Computed values

ordered Ga0.75Al0.25As0.5Sb0.5 (Pm, #6), neutral Sb_i, periodic cell with 32 atoms
functional: r²SCAN
calculated electronic gap between occupied and empty levels: 0.000 eV
calculated max. energy gap near E_F: 0.213 eV